Computed values

Compound; Space group; Theory; Result
rhombohedral Ca4Ni13; R-3m; DFT (r2SCAN); "density 6.06 g/cm³; energy above competing phases 70 meV/atom; cohesive energy 4.09 eV/atom; states at Fermi level 0.72 per eV per atom"
rhombohedral HfSnN2; R-3m; DFT (r2SCAN); "density 9.64 g/cm³; energy above competing phases 411 meV/atom; cohesive energy 5.48 eV/atom"
hexagonal Th3Co11B4; P6/mmm; DFT (r2SCAN); "density 10.48 g/cm³; cohesive energy 5.53 eV/atom"
Ir3ZnGa2; P-3m1; revTPSS; "density 15.99 g/cm³; states at Fermi level 0.17 per eV per atom"